Relaxed structures from a DFT study of the reaction H2O(g) → OH* + H* (dissociative adsorption) at two neighbouring top atoms (bare C and bare C) on otherwise H-covered 4H-SiC(000-1)

They can include metastable forms and reference structures, such as a clean host or a free molecule. Learned potentials proposed many of the starting structures, and made any amorphous part.

A slab (C48H24OSi48), relaxed in r2SCAN+rVV10 with the first 36 atoms held:
121
Lattice="10.6518 0 0 -5.3259 9.2247 0 0 0 25" pbc="T T F"
H 3.551 0 6
H 8.877 0 6
H 0.888 1.538 6
H 6.213 1.538 6
H -1.775 3.075 6
H 3.551 3.075 6
H 0.888 4.612 6
H 6.213 4.612 6
H -1.775 6.15 6
H 3.551 6.15 6
H -4.438 7.687 6
H 0.888 7.687 6
Si 3.551 0 7.49
Si 8.877 0 7.49
Si 0.888 1.538 7.49
Si 6.213 1.538 7.49
Si -1.775 3.075 7.49
Si 3.551 3.075 7.49
Si 0.888 4.612 7.49
Si 6.213 4.612 7.49
Si -1.775 6.15 7.49
Si 3.551 6.15 7.49
Si -4.438 7.687 7.49
Si 0.888 7.687 7.49
C 0 0 8.117
C 5.326 0 8.117
C 2.663 1.538 8.117
C 7.989 1.538 8.117
C 0 3.075 8.117
C 5.326 3.075 8.117
C -2.663 4.612 8.117
C 2.663 4.612 8.117
C 0 6.15 8.117
C 5.326 6.15 8.117
C -2.663 7.687 8.117
C 2.663 7.687 8.117
Si 0 -0.001 10.007
Si 5.326 0 10.008
Si 2.663 1.537 10.007
Si 7.989 1.537 10.008
Si 0 3.075 10.007
Si 5.326 3.075 10.007
Si -2.662 4.612 10.007
Si 2.663 4.613 10.006
Si 5.326 6.15 10.007
Si 0 6.15 10.007
Si -2.663 7.687 10.008
Si 2.662 7.688 10.007
C 3.551 0 10.642
C 8.876 0 10.642
C 0.887 1.537 10.641
C 6.213 1.537 10.642
C -1.775 3.075 10.642
C 3.551 3.075 10.639
C 0.887 4.613 10.641
C 6.214 4.612 10.64
C -1.775 6.15 10.642
C 3.55 6.15 10.641
C -4.438 7.687 10.642
C 0.888 7.687 10.643
Si 3.55 0 12.526
Si 8.876 0 12.527
Si 0.886 1.534 12.523
Si 6.215 1.538 12.526
Si -1.775 3.074 12.526
Si 3.55 3.075 12.521
Si 0.886 4.614 12.523
Si 6.217 4.612 12.523
Si -1.775 6.151 12.527
Si 3.55 6.151 12.523
Si -4.438 7.687 12.526
Si 0.887 7.688 12.527
C 1.774 3.075 13.146
C 4.438 4.613 13.146
C 1.775 0 13.156
C 7.101 0 13.157
C -0.888 1.537 13.156
C 4.436 1.541 13.154
C 7.102 3.075 13.156
C -0.887 4.612 13.155
C -3.55 6.149 13.156
C 1.776 6.149 13.157
C -0.888 7.688 13.157
C 4.438 7.687 13.156
Si 1.778 0 15.049
Si 4.443 1.53 15.042
Si 9.765 1.535 15.049
Si 1.766 3.065 15.03
Si 7.1 3.073 15.049
Si -0.888 4.61 15.046
Si 4.452 4.616 15.03
Si -3.548 6.148 15.048
Si 1.776 6.148 15.049
Si 4.441 7.686 15.047
Si 7.101 0 15.05
Si -0.887 7.688 15.05
C 3.552 0 15.646
C 0.887 1.534 15.643
C 6.213 1.536 15.645
C -1.775 3.073 15.643
C 3.549 3.077 15.648
C 0.891 4.607 15.645
C 6.217 4.611 15.643
C -1.772 6.148 15.643
C 3.554 6.144 15.645
C -4.436 7.685 15.643
C 0.889 7.685 15.645
C 3.551 9.221 15.644
H 3.553 0.016 16.746
H 0.9 1.545 16.743
H 6.199 1.543 16.745
H 8.876 3.073 16.744
H 0.866 4.604 16.747
H 6.2 4.605 16.743
H -1.775 6.148 16.744
H 3.569 6.163 16.747
H -4.436 7.687 16.743
H 0.887 7.688 16.746
H 3.553 9.223 16.745
O 3.573 3.038 17.125
H 3.113 3.827 17.436

A slab (C48H24OSi48, net moment 2 μB), relaxed in r2SCAN+rVV10 with the first 36 atoms held:
121
Lattice="10.6518 0 0 -5.3259 9.2247 0 0 0 25" pbc="T T F"
H 3.551 0 6
H 8.877 0 6
H 0.888 1.538 6
H 6.213 1.538 6
H -1.775 3.075 6
H 3.551 3.075 6
H 0.888 4.612 6
H 6.213 4.612 6
H -1.775 6.15 6
H 3.551 6.15 6
H -4.438 7.687 6
H 0.888 7.687 6
Si 3.551 0 7.49
Si 8.877 0 7.49
Si 0.888 1.538 7.49
Si 6.213 1.538 7.49
Si -1.775 3.075 7.49
Si 3.551 3.075 7.49
Si 0.888 4.612 7.49
Si 6.213 4.612 7.49
Si -1.775 6.15 7.49
Si 3.551 6.15 7.49
Si -4.438 7.687 7.49
Si 0.888 7.687 7.49
C 0 0 8.117
C 5.326 0 8.117
C 2.663 1.538 8.117
C 7.989 1.538 8.117
C 0 3.075 8.117
C 5.326 3.075 8.117
C -2.663 4.612 8.117
C 2.663 4.612 8.117
C 0 6.15 8.117
C 5.326 6.15 8.117
C -2.663 7.687 8.117
C 2.663 7.687 8.117
Si 0 -0.001 10.007
Si 5.326 0 10.008
Si 2.663 1.538 10.009
Si 7.99 1.537 10.007
Si 0 3.076 10.007
Si 5.325 3.075 10.008
Si -2.663 4.612 10.007
Si 2.663 4.612 10.008
Si 5.325 6.149 10.007
Si 0 6.15 10.007
Si -2.663 7.687 10.007
Si 2.664 7.688 10.007
C 3.55 -0.001 10.642
C 8.877 0 10.642
C 0.887 1.538 10.639
C 6.215 1.537 10.639
C -1.775 3.075 10.642
C 3.55 3.076 10.644
C 0.887 4.613 10.642
C 6.214 4.612 10.641
C -1.775 6.149 10.64
C 3.55 6.15 10.641
C -4.439 7.686 10.641
C 0.888 7.687 10.641
Si 8.877 0 12.526
Si 0.881 1.539 12.522
Si 6.222 1.537 12.522
Si -1.775 3.075 12.526
Si 3.549 3.08 12.532
Si 0.884 4.615 12.525
Si 6.217 4.614 12.525
Si -1.777 6.145 12.524
Si 3.55 6.153 12.525
Si 0.892 7.686 12.524
Si 6.21 7.683 12.524
Si -1.776 9.221 12.529
C 1.768 0.001 13.144
C 4.446 1.537 13.136
C 1.767 3.075 13.149
C 4.442 4.62 13.149
C -0.884 7.68 13.145
C 9.762 1.538 13.156
C 7.102 3.076 13.156
C -0.889 4.612 13.157
C 1.776 6.149 13.156
C -3.549 6.151 13.156
C 4.437 7.688 13.157
C 1.777 9.224 13.156
Si 1.755 0 15.046
Si 9.759 1.538 15.048
Si 7.102 3.078 15.048
Si 1.778 6.147 15.049
Si -3.548 6.154 15.049
Si -0.877 7.667 15.046
Si 4.438 7.688 15.05
Si 1.777 9.222 15.048
Si 4.454 1.54 15.054
Si 1.761 3.074 15.054
Si -0.89 4.612 15.05
Si 4.446 4.627 15.055
C 3.55 3.078 15.492
C -1.776 9.22 15.483
C 8.876 0 15.644
C 0.881 1.537 15.65
C 6.222 1.537 15.649
C -1.776 3.075 15.645
C 0.885 4.614 15.647
C 6.219 4.615 15.647
C -1.776 6.147 15.648
C 3.55 6.154 15.649
C 0.892 7.685 15.646
C 6.211 7.686 15.646
H 8.877 0 16.745
H 0.878 1.528 16.75
H 6.226 1.537 16.749
H -1.777 3.076 16.745
H 0.882 4.618 16.747
H 6.224 4.619 16.747
H -1.776 6.158 16.748
H 3.55 6.157 16.749
H -4.427 7.691 16.746
H 0.883 7.682 16.746
H -2.02 8.768 17.449
O -2.184 8.458 18.359
H 3.282 0.015 18.9

A slab (C48H24OSi48, net moment 2 μB), relaxed in r2SCAN+rVV10 with the first 36 atoms held:
121
Lattice="10.6518 0 0 -5.3259 9.2247 0 0 0 25" pbc="T T F"
H 3.551 0 6
H 8.877 0 6
H 0.888 1.538 6
H 6.213 1.538 6
H -1.775 3.075 6
H 3.551 3.075 6
H 0.888 4.612 6
H 6.213 4.612 6
H -1.775 6.15 6
H 3.551 6.15 6
H -4.438 7.687 6
H 0.888 7.687 6
Si 3.551 0 7.49
Si 8.877 0 7.49
Si 0.888 1.538 7.49
Si 6.213 1.538 7.49
Si -1.775 3.075 7.49
Si 3.551 3.075 7.49
Si 0.888 4.612 7.49
Si 6.213 4.612 7.49
Si -1.775 6.15 7.49
Si 3.551 6.15 7.49
Si -4.438 7.687 7.49
Si 0.888 7.687 7.49
C 0 0 8.117
C 5.326 0 8.117
C 2.663 1.538 8.117
C 7.989 1.538 8.117
C 0 3.075 8.117
C 5.326 3.075 8.117
C -2.663 4.612 8.117
C 2.663 4.612 8.117
C 0 6.15 8.117
C 5.326 6.15 8.117
C -2.663 7.687 8.117
C 2.663 7.687 8.117
Si 0 -0.001 10.007
Si 5.325 0 10.008
Si 2.664 1.538 10.009
Si 7.99 1.538 10.007
Si 0 3.076 10.007
Si 5.325 3.075 10.008
Si -2.663 4.612 10.007
Si 2.663 4.612 10.008
Si 5.325 6.149 10.007
Si 0 6.15 10.007
Si -2.663 7.687 10.008
Si 2.664 7.688 10.007
C 3.55 -0.001 10.643
C 8.877 0 10.642
C 0.887 1.538 10.639
C 6.215 1.537 10.64
C -1.775 3.075 10.642
C 3.55 3.076 10.644
C 0.887 4.613 10.641
C 6.214 4.612 10.641
C -1.776 6.149 10.64
C 3.55 6.15 10.641
C 0.888 7.687 10.641
C 6.213 7.686 10.641
Si 8.877 0 12.527
Si 0.882 1.539 12.522
Si 6.222 1.537 12.523
Si -1.775 3.075 12.527
Si 3.549 3.08 12.533
Si 0.884 4.615 12.526
Si 6.217 4.614 12.525
Si -1.777 6.145 12.524
Si 3.55 6.153 12.525
Si 0.892 7.686 12.524
Si 6.21 7.684 12.524
Si -1.776 9.221 12.529
C 1.768 0 13.144
C 4.446 1.537 13.137
C 1.767 3.075 13.149
C 4.442 4.621 13.149
C -0.884 7.68 13.145
C 7.102 -0.001 13.157
C 9.762 1.538 13.157
C 7.102 3.076 13.157
C -0.889 4.612 13.157
C 1.777 6.149 13.157
C -3.55 6.151 13.156
C 4.437 7.688 13.157
Si 1.756 0 15.047
Si 9.76 1.538 15.049
Si 7.102 3.078 15.049
Si 1.778 6.147 15.049
Si -3.548 6.154 15.05
Si -0.878 7.667 15.048
Si 1.777 9.222 15.049
Si 4.453 1.54 15.056
Si 1.762 3.074 15.054
Si -0.89 4.612 15.051
Si 4.447 4.627 15.055
Si 4.439 7.688 15.05
C 3.55 3.079 15.492
C -1.776 9.22 15.486
C 8.876 0 15.644
C 0.882 1.537 15.649
C -1.776 3.075 15.645
C 0.885 4.614 15.647
C 6.218 4.615 15.647
C -1.776 6.147 15.649
C 3.55 6.154 15.649
C 0.892 7.685 15.646
C 6.212 7.686 15.646
C 6.222 1.537 15.65
H 8.879 0 16.745
H 0.881 1.526 16.749
H -1.776 3.076 16.745
H 0.883 4.618 16.747
H 6.223 4.619 16.747
H -1.779 6.159 16.749
H 3.551 6.157 16.749
H -4.427 7.693 16.746
H 0.886 7.681 16.747
H 6.228 1.539 16.75
H -2.087 8.763 17.457
O -2.329 8.439 18.344
H -1.998 9.116 18.94
